First-principles data

Calculations on orthorhombic Ta₂Al₅Co (Cmmm) with GGA-PBEsol (remark: not the ground state) yield a B_0 of 144 GPa.

With DD-RSH-CAM, we obtain for monoclinic Pb₂Cd₂SSe₃ (Pm) a calculated band gap E_g of 0.98 eV.

Calculations on triclinic K₃ZnF₆ (P1̄) (+1.5% biaxial strain parallel to (001)) with PET-MAD-S 1.6 (machine-learned potential) (remark: without LO-TO splitting) yield a highest-frequency Γ mode without LO–TO splitting of 483 cm-1.

Calculations on tetragonal AgMgAsS₄ (I4̄) with BEEF-vdW yield a ΔH_f of -0.48 eV per atom.